Relaxed structures from a DFT study of Mg on Zn's site at the S core of the 30° Shockley partial in ZnS (F-43m)

They can include metastable forms and reference structures, such as a clean host or a free molecule. Learned potentials proposed many of the starting structures, and made any amorphous part.

The defect in the dipole's cell (MgS288Zn287), relaxed in r2SCAN:
576
Lattice="20.4859 -18.6917 0.9476 19.2474 18.6917 -1.1336 0 0 15.2456" pbc="T T T"
S 10.459 8.918 -0.547
Zn 12.67 9.676 -0.455
Zn 25.905 9.767 -0.532
S 12.69 12.037 -0.457
S 25.896 12.072 -0.496
S 14.921 5.806 -0.391
S 21.561 5.833 -0.36
Zn 17.117 6.582 -0.358
Zn 23.738 6.639 -0.423
S 17.105 8.923 -0.395
S 23.717 8.956 -0.444
Zn 19.305 9.71 -0.393
S 19.314 12.044 -0.377
Zn 14.91 12.797 -0.388
Zn 21.519 12.843 -0.409
Zn 21.62 3.508 -0.272
S 21.546 15.171 -0.343
Zn 17.178 15.935 -0.304
S 24.026 -0.405 -0.07
Zn 19.611 0.387 -0.085
Zn 26.152 0.439 -0.101
Zn 12.991 0.314 -0.049
S 22.007 -3.503 0.094
Zn 17.559 -2.725 0.089
Zn 24.199 -2.744 0.119
S 15.388 -3.512 0.158
S 28.748 -3.45 0.223
S 13.261 -6.64 0.349
Zn 28.736 -5.839 0.314
Zn 11.018 -2.723 0.328
Zn 8.851 -5.823 0.54
Zn 30.987 -2.782 0.541
S 8.828 -3.533 0.609
S 35.438 -3.546 0.626
Zn 4.514 -2.713 0.731
S 4.586 -0.385 0.847
S 31.175 -0.402 0.806
S 37.766 -0.414 0.757
Zn 35.602 0.382 0.801
Zn 2.43 0.402 0.912
S 35.742 2.711 0.981
Zn 4.813 3.507 1.101
Zn 31.469 3.605 1.112
S 31.448 5.898 1.179
Zn 29.252 0.628 1.318
S 29.255 2.872 1.349
Zn 7.128 6.589 1.268
S 9.476 2.615 1.419
S 11.588 5.793 1.431
Zn 27.025 6.694 1.354
S 27.016 8.994 1.364
Zn 24.812 12.867 1.42
Zn 11.656 3.425 1.511
S 24.859 5.858 1.48
Zn 13.79 6.563 1.504
Zn 20.44 6.611 1.544
S 13.786 8.919 1.46
S 20.418 8.94 1.512
Zn 15.993 9.688 1.508
Zn 22.611 9.74 1.467
S 16.01 12.034 1.519
S 22.611 12.062 1.491
Zn 18.221 12.818 1.533
S 16.133 2.714 1.62
S 22.742 2.718 1.642
Zn 18.315 3.49 1.641
Zn 24.89 3.545 1.559
S 18.251 5.825 1.556
S 18.259 15.156 1.595
Zn 20.475 15.961 1.572
Zn 9.767 0.257 1.69
S 20.735 -0.4 1.834
S 27.325 -0.387 1.833
Zn 16.32 0.382 1.821
Zn 22.897 0.394 1.818
S 14.169 -0.405 1.878
S 23.066 -15.95 2.036
S 18.688 -3.505 2.001
S 25.357 -3.493 2.043
Zn 20.87 -2.731 1.987
Zn 18.706 -15.174 2.058
S 18.763 -12.843 2.126
S 25.377 -12.834 2.127
Zn 20.973 -12.056 2.103
S 20.987 -9.718 2.121
Zn 23.195 -8.949 2.131
S 16.556 -6.614 2.14
S 23.186 -6.603 2.094
Zn 18.744 -5.833 2.087
Zn 25.391 -5.85 2.134
Zn 27.564 -2.757 2.092
Zn 14.263 -2.723 2.059
Zn 14.411 -12.034 2.208
S 14.391 -9.726 2.243
S 27.623 -9.738 2.206
Zn 16.586 -8.934 2.162
S 29.849 -6.614 2.237
S 12.113 -3.554 2.222
Zn 29.839 -8.989 2.292
Zn 12.15 -5.849 2.259
Zn 9.972 -8.924 2.385
S 9.952 -6.623 2.43
Zn 32.074 -5.889 2.392
S 32.109 -3.523 2.449
Zn 34.351 -2.775 2.534
Zn 7.782 -2.702 2.54
S 5.574 -3.511 2.626
S 34.478 -0.425 2.695
Zn 5.714 0.427 2.739
Zn 32.35 0.427 2.734
Zn 38.877 0.391 2.67
S 1.313 -0.393 2.809
S 7.829 -0.407 2.816
Zn 34.695 3.526 2.896
S 32.48 2.735 3.001
S 5.955 2.76 3.001
Zn 30.352 6.685 3.099
Zn 8.237 3.454 3.185
S 8.229 5.818 3.192
S 28.146 5.927 3.248
Zn 28.119 3.643 3.266
Zn 10.456 6.55 3.32
S 10.459 8.923 3.266
Zn 25.907 9.77 3.28
S 25.9 12.078 3.317
S 14.927 5.817 3.424
Zn 23.739 6.642 3.389
S 17.108 8.929 3.418
S 23.719 8.959 3.368
Zn 12.671 9.679 3.359
Zn 19.309 9.714 3.419
S 12.691 12.039 3.355
S 19.317 12.048 3.435
Zn 14.911 12.798 3.424
Zn 21.522 12.848 3.404
S 12.814 2.695 3.457
S 26.011 2.745 3.47
Zn 14.999 3.473 3.517
Zn 21.621 3.509 3.539
S 21.562 5.835 3.452
Zn 17.124 6.589 3.456
S 21.552 15.177 3.468
Zn 17.178 15.936 3.507
S 19.451 2.716 3.561
S 10.925 -0.453 3.745
S 17.448 -0.398 3.741
S 24.026 -0.404 3.741
Zn 19.612 0.388 3.726
Zn 26.153 0.44 3.71
Zn 13.049 0.369 3.78
Zn 21.989 -15.169 3.942
S 22.008 -3.503 3.905
Zn 17.561 -2.725 3.899
Zn 24.199 -2.744 3.93
S 19.772 -15.964 3.96
S 22.062 -12.829 4.007
Zn 17.683 -12.051 4.038
Zn 24.283 -12.061 4.028
S 24.303 -9.712 4.042
Zn 19.883 -8.942 4.026
S 19.863 -6.61 3.995
Zn 15.441 -5.829 4.047
Zn 22.059 -5.842 3.992
S 15.391 -3.512 3.966
S 28.748 -3.448 4.035
S 15.478 -12.847 4.103
S 17.683 -9.725 4.062
Zn 26.519 -8.959 4.101
S 26.525 -6.596 4.053
Zn 28.736 -5.837 4.126
Zn 11.013 -2.726 4.136
Zn 13.287 -8.942 4.156
S 13.262 -6.638 4.153
S 11.082 -9.706 4.276
Zn 8.859 -5.833 4.355
S 8.838 -3.534 4.434
S 35.438 -3.546 4.437
Zn 30.988 -2.781 4.352
Zn 4.517 -2.698 4.543
S 4.586 -0.366 4.648
S 31.175 -0.402 4.616
S 37.765 -0.414 4.566
Zn 35.601 0.383 4.611
Zn 2.423 0.409 4.721
Zn 9.039 0.316 4.844
S 35.74 2.712 4.793
Zn 4.842 3.514 4.905
Zn 31.468 3.605 4.922
S 31.448 5.898 4.989
Zn 29.252 0.628 5.128
S 9.332 2.67 5.101
Zn 7.122 6.594 5.086
S 29.254 2.872 5.159
S 11.566 5.761 5.243
Zn 27.025 6.693 5.165
S 27.017 8.993 5.175
Zn 24.811 12.869 5.234
Zn 11.582 3.373 5.311
S 24.859 5.858 5.292
Zn 13.771 6.546 5.317
S 13.779 8.906 5.272
S 20.418 8.94 5.324
Zn 15.986 9.682 5.32
Zn 22.611 9.74 5.279
S 16.007 12.029 5.33
S 22.61 12.062 5.303
Zn 18.218 12.816 5.344
S 16.141 2.71 5.441
Zn 24.89 3.545 5.37
S 18.252 5.825 5.369
Zn 20.44 6.611 5.356
S 18.258 15.155 5.406
Zn 20.474 15.961 5.382
S 22.743 2.717 5.453
Zn 18.321 3.49 5.458
S 20.736 -0.4 5.645
S 27.325 -0.387 5.644
Zn 16.32 0.377 5.634
Zn 22.897 0.394 5.63
S 14.168 -0.406 5.694
S 23.087 -15.944 5.837
S 18.688 -3.505 5.812
Zn 20.87 -2.732 5.798
Zn 18.704 -15.173 5.871
S 18.762 -12.841 5.938
S 25.377 -12.829 5.937
Zn 20.972 -12.053 5.915
S 20.987 -9.716 5.933
Zn 23.194 -8.948 5.944
S 23.186 -6.602 5.906
Zn 18.744 -5.833 5.898
Zn 25.39 -5.848 5.947
S 25.357 -3.492 5.855
Zn 27.564 -2.757 5.903
Zn 14.261 -2.727 5.867
Zn 14.411 -12.034 6.018
S 27.623 -9.734 6.017
Zn 16.586 -8.934 5.972
S 16.556 -6.615 5.95
S 29.848 -6.612 6.049
S 12.113 -3.554 6.023
S 14.391 -9.727 6.051
Zn 29.838 -8.986 6.105
Zn 12.154 -5.846 6.062
Zn 9.974 -8.928 6.196
S 9.957 -6.628 6.242
Zn 32.073 -5.888 6.204
S 32.108 -3.523 6.261
Zn 34.35 -2.774 6.345
S 5.572 -3.508 6.436
Zn 7.785 -2.705 6.371
S 34.477 -0.425 6.505
Zn 32.349 0.427 6.545
Zn 38.875 0.393 6.479
S 1.31 -0.391 6.617
S 7.803 -0.406 6.624
Zn 5.68 0.407 6.577
Zn 34.693 3.527 6.707
S 5.926 2.746 6.82
S 32.478 2.736 6.812
Zn 30.352 6.681 6.91
Zn 8.192 3.442 6.968
S 8.219 5.812 7.001
Zn 28.119 3.641 7.078
S 28.145 5.925 7.059
Zn 10.447 6.542 7.132
S 10.455 8.916 7.076
Zn 25.905 9.766 7.091
S 25.897 12.072 7.127
S 12.777 2.669 7.247
S 14.915 5.804 7.234
Zn 23.738 6.639 7.201
S 17.102 8.922 7.229
S 23.717 8.956 7.179
Zn 12.668 9.674 7.17
Zn 19.303 9.709 7.23
S 12.689 12.034 7.166
S 19.313 12.043 7.246
Zn 14.908 12.795 7.235
Zn 21.518 12.844 7.216
S 26.011 2.744 7.281
Zn 14.963 3.456 7.319
S 21.561 5.833 7.264
Zn 17.113 6.58 7.267
S 21.545 15.172 7.279
Zn 17.175 15.935 7.317
S 19.454 2.714 7.375
Zn 21.623 3.508 7.352
S 10.928 -0.531 7.486
Zn 19.611 0.386 7.537
Zn 26.152 0.439 7.522
S 17.448 -0.4 7.553
S 24.026 -0.405 7.552
Zn 12.991 0.33 7.605
Zn 21.999 -15.169 7.746
S 22.007 -3.503 7.716
Zn 17.559 -2.727 7.71
Zn 24.199 -2.744 7.742
S 19.778 -15.963 7.768
S 22.062 -12.829 7.817
Zn 24.282 -12.062 7.843
Zn 17.682 -12.05 7.85
Zn 19.882 -8.942 7.839
S 19.862 -6.609 7.807
Zn 22.058 -5.842 7.805
S 15.388 -3.514 7.776
S 28.748 -3.448 7.847
S 15.477 -12.846 7.914
S 17.682 -9.724 7.874
S 24.303 -9.712 7.854
Zn 26.519 -8.96 7.915
S 26.524 -6.596 7.865
Zn 15.439 -5.83 7.857
Zn 28.736 -5.837 7.938
Zn 13.287 -8.946 7.964
S 13.262 -6.643 7.958
Zn 11.028 -2.725 7.985
S 11.082 -9.711 8.087
Zn 8.857 -5.842 8.168
S 8.842 -3.55 8.246
S 35.436 -3.548 8.248
Zn 30.988 -2.781 8.164
Zn 4.511 -2.708 8.359
S 31.176 -0.402 8.429
S 37.761 -0.414 8.374
Zn 35.598 0.383 8.421
S 4.562 -0.378 8.472
Zn 2.407 0.409 8.538
Zn 9.153 0.308 8.609
S 35.739 2.712 8.602
Zn 4.831 3.51 8.727
Zn 31.468 3.604 8.735
S 31.447 5.897 8.802
Zn 29.252 0.626 8.941
S 9.333 2.673 8.864
Zn 7.121 6.588 8.902
S 29.254 2.871 8.971
Zn 27.024 6.689 8.976
S 27.014 8.988 8.986
Zn 24.81 12.865 9.044
Zn 11.577 3.372 9.108
S 11.565 5.76 9.053
S 24.858 5.855 9.103
Zn 13.768 6.542 9.128
S 13.777 8.902 9.083
S 20.414 8.937 9.134
Zn 15.983 9.679 9.131
Zn 22.608 9.737 9.091
S 16.004 12.026 9.141
S 22.608 12.059 9.113
S 16.133 2.706 9.24
Zn 24.89 3.543 9.183
S 18.247 5.822 9.179
Zn 20.436 6.608 9.167
Zn 18.215 12.813 9.155
S 18.252 15.152 9.217
Zn 20.467 15.957 9.194
S 22.743 2.715 9.266
Zn 18.312 3.487 9.265
Zn 16.315 0.374 9.444
Zn 22.896 0.392 9.441
S 14.169 -0.414 9.504
S 20.735 -0.401 9.457
S 27.324 -0.388 9.456
S 18.687 -3.506 9.624
Zn 20.869 -2.733 9.61
S 23.077 -15.946 9.651
Zn 18.703 -15.172 9.677
S 18.761 -12.841 9.748
Zn 20.972 -12.054 9.726
S 20.986 -9.716 9.744
S 23.185 -6.603 9.718
Zn 18.742 -5.834 9.71
S 25.357 -3.493 9.667
Zn 27.564 -2.758 9.715
Zn 14.259 -2.73 9.681
S 25.374 -12.833 9.751
Zn 14.411 -12.034 9.83
S 27.622 -9.739 9.83
Zn 16.584 -8.934 9.784
Zn 23.194 -8.949 9.756
S 16.554 -6.615 9.762
Zn 25.39 -5.851 9.76
S 12.125 -3.585 9.848
S 14.389 -9.727 9.863
Zn 29.838 -8.991 9.917
S 29.848 -6.616 9.861
Zn 12.157 -5.87 9.876
Zn 9.972 -8.937 10.008
Zn 32.072 -5.89 10.015
S 9.956 -6.639 10.053
S 32.108 -3.525 10.072
S 5.575 -3.515 10.245
Zn 34.35 -2.775 10.157
Zn 7.79 -2.704 10.175
S 34.478 -0.426 10.318
Zn 38.864 0.392 10.291
S 1.294 -0.396 10.428
S 7.826 -0.403 10.354
Zn 5.699 0.397 10.382
Zn 32.351 0.426 10.357
Zn 34.695 3.526 10.519
S 5.93 2.738 10.63
S 32.48 2.735 10.624
Zn 30.351 6.68 10.723
Zn 8.207 3.425 10.755
S 8.222 5.8 10.811
Zn 28.119 3.64 10.89
S 28.145 5.924 10.871
Zn 10.447 6.535 10.944
S 10.455 8.912 10.888
Zn 25.903 9.762 10.902
S 25.894 12.067 10.938
S 12.786 2.665 11.042
S 14.915 5.803 11.044
Zn 23.736 6.637 11.011
S 17.101 8.92 11.04
S 23.715 8.953 10.99
Zn 12.667 9.671 10.981
Zn 19.301 9.707 11.041
S 12.688 12.033 10.978
Zn 14.907 12.794 11.047
Zn 21.515 12.84 11.027
S 26.011 2.743 11.093
Zn 14.967 3.453 11.123
S 21.559 5.831 11.074
Zn 17.112 6.579 11.077
S 19.31 12.041 11.057
S 21.539 15.167 11.088
Zn 17.176 15.934 11.13
S 19.449 2.713 11.183
Zn 21.619 3.506 11.162
S 10.93 -0.551 11.329
Zn 19.611 0.386 11.348
Zn 26.152 0.438 11.333
S 17.449 -0.4 11.364
S 24.026 -0.406 11.364
Zn 12.984 0.325 11.403
S 22.006 -3.504 11.528
Zn 17.559 -2.727 11.523
S 19.767 -15.964 11.577
Zn 21.984 -15.168 11.554
S 22.061 -12.829 11.628
S 19.861 -6.61 11.619
Zn 22.057 -5.843 11.616
S 15.39 -3.517 11.59
Zn 24.198 -2.745 11.553
S 15.477 -12.846 11.726
Zn 17.682 -12.051 11.662
Zn 24.284 -12.064 11.658
S 17.681 -9.725 11.686
S 24.303 -9.714 11.666
Zn 26.522 -8.967 11.73
Zn 19.882 -8.943 11.651
S 26.525 -6.602 11.677
Zn 15.438 -5.832 11.671
Zn 28.735 -5.839 11.749
S 28.748 -3.45 11.658
Zn 13.287 -8.95 11.78
S 13.263 -6.648 11.779
Zn 11.024 -2.747 11.784
S 11.081 -9.712 11.901
Zn 8.853 -5.846 11.975
Zn 30.987 -2.782 11.975
S 8.837 -3.559 12.051
S 35.436 -3.549 12.06
Zn 4.506 -2.718 12.164
S 31.176 -0.403 12.24
S 37.763 -0.415 12.192
Zn 35.6 0.382 12.236
S 4.55 -0.392 12.258
Zn 2.404 0.406 12.34
Zn 9.099 0.266 12.39
S 35.74 2.711 12.415
Zn 4.814 3.501 12.526
Zn 31.469 3.604 12.547
S 9.376 2.632 12.616
S 31.447 5.897 12.614
Zn 7.134 6.565 12.725
Zn 29.252 0.627 12.752
S 29.255 2.871 12.783
Zn 27.024 6.69 12.788
S 27.014 8.989 12.798
Zn 11.592 3.362 12.904
S 11.568 5.756 12.864
S 24.857 5.856 12.914
Zn 13.769 6.542 12.939
S 13.778 8.903 12.894
S 20.414 8.936 12.945
Zn 15.985 9.68 12.942
Zn 22.608 9.735 12.902
S 22.606 12.056 12.924
Zn 24.807 12.865 12.854
Zn 24.889 3.543 12.994
S 18.249 5.822 12.989
Zn 20.437 6.607 12.977
S 16.006 12.027 12.953
Zn 18.217 12.814 12.967
S 18.256 15.153 13.029
Zn 20.473 15.958 13.006
S 16.132 2.709 13.051
S 22.742 2.716 13.076
Zn 18.312 3.487 13.076
S 14.173 -0.412 13.309
S 20.735 -0.401 13.269
S 27.325 -0.388 13.268
Zn 16.318 0.377 13.254
Zn 22.896 0.393 13.253
S 18.687 -3.505 13.437
Zn 20.869 -2.732 13.421
S 23.061 -15.949 13.453
Zn 18.704 -15.174 13.493
Zn 20.973 -12.056 13.538
S 23.185 -6.604 13.529
Zn 18.743 -5.833 13.522
S 25.357 -3.493 13.478
Zn 27.564 -2.758 13.526
Zn 14.259 -2.728 13.49
S 18.762 -12.842 13.561
S 25.378 -12.84 13.562
Zn 14.411 -12.035 13.643
S 27.624 -9.754 13.643
S 20.986 -9.718 13.556
Zn 16.585 -8.934 13.597
Zn 23.194 -8.949 13.567
S 16.554 -6.615 13.576
Zn 25.39 -5.85 13.57
S 14.39 -9.727 13.679
Zn 29.836 -8.993 13.727
S 29.847 -6.617 13.672
Zn 12.152 -5.866 13.692
S 12.122 -3.579 13.663
Zn 9.97 -8.931 13.821
Zn 32.072 -5.891 13.826
S 9.952 -6.633 13.868
S 32.108 -3.525 13.883
Zn 34.35 -2.776 13.968
Zn 7.77 -2.665 13.958
S 5.566 -3.519 14.056
S 34.477 -0.426 14.13
Zn 38.876 0.39 14.105
S 1.311 -0.395 14.246
S 7.83 -0.407 14.158
Zn 5.715 0.348 14.16
Zn 32.35 0.426 14.169
Zn 34.695 3.526 14.331
S 5.846 2.697 14.437
S 32.48 2.735 14.436
Zn 30.351 6.684 14.535
Mg 8.229 3.266 14.644
S 8.236 5.782 14.64
Zn 28.119 3.642 14.701
S 28.145 5.926 14.683
Zn 10.448 6.544 14.75
S 12.782 2.671 14.865
S 26.011 2.744 14.905
Zn 14.965 3.455 14.934
S 19.45 2.715 14.995
S 10.903 -0.507 15.156
S 17.447 -0.398 15.177
S 19.773 -15.965 15.391
Zn 21.995 -15.173 15.371
S 22.062 -12.833 15.44
S 19.862 -6.61 15.43
Zn 22.058 -5.842 15.427
S 15.478 -12.847 15.538
Zn 17.683 -12.051 15.473
Zn 24.283 -12.066 15.464
S 17.682 -9.725 15.497
S 24.304 -9.715 15.476
Zn 26.521 -8.965 15.534
Zn 19.883 -8.943 15.461
S 26.525 -6.6 15.486
Zn 15.439 -5.828 15.483
Zn 13.287 -8.944 15.594
S 11.081 -9.708 15.713
